| Formula | Space group | Case | Theory | Result |
|---|---|---|---|---|
| 4H-ZnS | P63mc | In substituting for Zn (site 1 of 2), 1 in 16 | DFT-PBEsol | substitution energy 1.97 eV |
| Ge3Si | C2/m | Bi substituting for Ge (site 3 of 3), 8.33% Bi | DFT-PBEsol | lattice constant a 13.39 Å; lattice constant b 4.044 Å; lattice constant c 6.991 Å; mean distance from the doped site to its 4 nearest neighbours 2.705 Å; change in volume per atom 5.040 % |